Simulation summary

According to r2SCAN, trigonal AlWCAs (P3m1) has a theoretical bandgap of 0.00 eV.